Computed values

- 4-atom Ru cluster on CH₃-terminated Si(111), with one CH₃ per top-layer Si atom, most stable isomer lying flat on the surface: r²SCAN+rVV10 (remark: may include a change of the surface itself; an atom lies within the surface; the lowest form lies wholly beneath the top layer; the flat form isn't level) shortest Ru-Ru distance in the cluster 2.75 Å, shortest adsorbate–Si(surface) distance 2.31 Å, Σm_Hirshfeld over the cluster atoms (spin only) 0.0 μB, energy to detach the cluster from the support with its shape held frozen (positive if bound) 18.01 eV